DFT results

With DFT-PBEsol, we obtain for AuCuLaGe2 (#119) (remark: without LO-TO splitting) a highest zone-center phonon of 246 cm-1.

With SOGGA11, we obtain for Zn at the Al position (ZnAl) in AlPt5Si (#123) (1 of 4 replaced) a density of states within about 0.4 eV of the Fermi level of 0.497 states/eV per atom.

With DFT-r2SCAN, we obtain for a neutral Ga vacancy (VGa) (next to 1 In and 3 Te) in a sheet of Ga3In3STe5 (60 atoms/cell) a net spin moment of the cell of 1 μB and a largest spin moment on one atom of 0.255 μB.

With r2SCAN+D3(BJ), we obtain for P at the N position (PN) in perovskite ZrLaNO2 (1 of 8 replaced) (remark: doubtful: the cell isn't fully relaxed) a substitution energy of 2.37 eV.

Calculations on V12Al3Sn (Pmmm) with DFT-r2SCAN yield a density of states within about 0.4 eV of the Fermi level of 1.250 states/eV per atom.

Calculations on an isolated sheet of CoO8Cl2 (#148) (2L) with DFT-r2SCAN yield an ionization potential of 7.80 eV.

With r2SCAN+rVV10, we obtain for an isolated sheet of TaHfS2Te2 a work function of 4.70 eV.

Calculations on Mo3Ta2 (#166) with WC yield a density of states within about 0.4 eV of the Fermi level of 0.507 states/eV per atom.